First-principles data

Crystal; Method; Remark; Thermochemical threshold energy at 0 K [eV]
the gas-phase dissociative ionization e⁻ + Mo(NtBu)2H2 → Mo(NtBu)H2⁺ + NtBu + 2 e⁻; r2SCAN-D4//ωB97X-D3(BJ); "not checked against measurements; the double hybrid and the other functionals disagree"; 11.72